Simulation summary

Within DFT-r2SCAN, La$_{7}$Sc (No. 225) is found to have a ΔH$_{f}$ of 0.03 eV/atom.

C3H5N13O2 (C2/c) was studied in r2SCAN+rVV10, where its effective mass of holes at 7° to the bc-plane normal equals 1.3 m₀, its hole effective mass at 7° from the c axis equals 2.5 m₀ and its effective mass of holes in the b direction equals 11 m₀.

Within DFT-r2SCAN, MoTaTi (No. 156) is found to have a magnitude of the Ta quadrupole coupling constant of 437 MHz, a maximum tantalum nuclear quadrupole resonance (NQR) frequency of 93.6 MHz, an EFG tensor eigenvalue V$_{zz}$ for Mo of -1.50 ×10²¹ V/m², a η of the EFG at Mo of 0.00, a magnitude of the Mo quadrupole coupling constant of 0.796 MHz and a maximum molybdenum nuclear quadrupole resonance (NQR) frequency of 0.239 MHz.

Within r2SCAN+rVV10 shifted to the HSE06 gap, S$_{2}$Se$_{2}$Sn$_{3}$ (No. 12) is found to have a long-wavelength refractive index of 2.95, a high-frequency dielectric constant of 8.70, a n at 589 nm of 3.42, an optical birefringence (λ → ∞) of 0.089, a birefringence at a wavelength of 589 nm of 0.154 and an E$_{onset}$ (direct absorption, α = 1/μm) of 1.55 eV.

Within DFT-r2SCAN, AuCa$_{4}$Pt (No. 123) is found to have a hyperbolic bandwidth of 0.00 eV and an average imaginary part of the interband relative permittivity (800–2500 nm) of 25.

Ir$_{4}$Sc$_{4}$Y$_{3}$ (No. 71) was studied in DFT-r2SCAN, where its average volume per atom equals 21.4 Å³ per atom.

Within r2SCAN+rVV10, As$_{4}$TeY$_{5}$ (No. 12) is found to have an Im ε$_{inter}$ at ħω = 3 eV of 9.8 and an Im ε$_{inter}$ at ħω = 5 eV of 9.6.

Y3RhPt2Sn3 (P-62m) was studied in DFT-r2SCAN, where its first-neighbor distance r(Rh–Sn) equals 2.74 angstrom, its first-neighbor distance r(Pt–Sn) equals 2.85 angstrom and its first-neighbor distance r(Y–Pt) equals 3.01 angstrom.

Within DFT-r2SCAN, Eu$_{5}$O$_{12}$Ru$_{2}$ (No. 12) is found to have a band gap pressure coefficient of 22.3 meV/GPa, a calculated band gap volume deformation potential of -3.24 eV, a calculated direct-gap volume deformation potential a$_{V}$ of -3.06 eV, a d ln M/d ln V of 0.11 and an inverse volume compressibility of 145 GPa.

GaNbZn (No. 129) was studied in DFT-r2SCAN, where its DOS(E$_{F}$) equals 0.17 per eV per atom.

Be$_{2}$Cl$_{6}$CsK (No. 15) was studied in r2SCAN+rVV10, where its first-neighbor distance r(Be–Cl) equals 1.91 angstrom, its first-neighbor distance r(K–Cl) equals 3.13 angstrom and its first-neighbor distance r(Cs–Cl) equals 3.57 angstrom.

BiSe2 (P1) was studied in r2SCAN+rVV10, where its m$_{h}$* (3° from b) equals 0.47 m₀, its effective mass of holes at 7° to the bc-plane normal equals 1.1 m₀ and its m$_{h}$ at 8° to the (001) plane normal equals 1.2 m₀.

AgK$_{2}$NbS$_{4}$ (No. 70) was studied in DFT-HSE06, where its calculated band-gap energy equals 3.06 eV.

GaS$_{3}$Sb (No. 14) was studied in DFT-HSE06, where its calculated band-gap energy equals 2.68 eV.

CsO$_{8}$PdRu$_{2}$ (No. 12) was studied in DFT-r2SCAN, where its calculated minimum vertical gap between the valence and conduction bands equals 0.22 eV.

Within DFT-r2SCAN, Pt$_{2}$Si$_{3}$ (No. 194) is found to have a partial DOS of Pt 5d states at E$_{F}$ per eV and Pt atom of 0.17 and a partial DOS of Si 3p states at E$_{F}$ per eV and Si atom of 0.21.